First-principles data

RPBE//rev-vdW-DF2 run on reaction (CH3)2NNH2* → N(CH3)2* + NH2* on Mo(110) precovered with 4.5 N(CH3)2 per nm², surface cell area 1.12 nm² (remark: the layer rearranges into a higher form than its reference, and a lower one may exist; any barrier to entering the layer is left out; only an estimate, as no saddle converged) finished: saddle-point energy with respect to the gaseous reactant = 1.54 eV
rev-vdW-DF2 run on elementary step SiH3N(CH3)2* → N(CH3)2* + SiH3* on the Si-terminated tetragonal MoSi2(112) slab bearing 6.5 Br per nm², surface cell area 1.24 nm² (remark: this method missed its lab check on clean surfaces' barriers; the layer has a lower arrangement that the search missed; the barrier may be too high, as the path starts above the reactants' lowest state; the surface itself rearranges) finished: saddle-point energy with respect to the gaseous reactant = 1.37 eV, transition-state destabilization relative to the clean surface, both energies referenced to the gas (positive = less stable) = 2.20 eV
r2SCAN+rVV10//rev-vdW-DF2 run on the reaction Co(iPr-amd)2* → Co(iPr-amd)* + iPr-amd* on Si-terminated CoSi2(111) precovered with 6.1 Co per nm², 1.49 nm² cell, iPr-amd: N,N'-diisopropylacetamidinate (remark: the same calculation in rev-vdW-DF2 missed its lab check on clean surfaces' barriers; DFT didn't follow the whole path; may be bound too weakly, as this method favours another spin; the top lies below the separated reactants or products) finished: saddle-point energy with respect to the gaseous reactant = -3.63 eV
RPBE//rev-vdW-DF2 run on reaction Ir(MeCp)(cod)* → Ir(MeCp)* + cod* on Ir(111) precovered with 5.6 NH per nm², 1.61 nm² cell, cod: 1,5-cyclooctadiene (remark: the layer has a lower arrangement that the search missed; the search may have missed a lower arrangement of the layer; the path may rise further; only an estimate, as no saddle converged) finished: saddle-point energy with respect to the gaseous reactant = 2.88 eV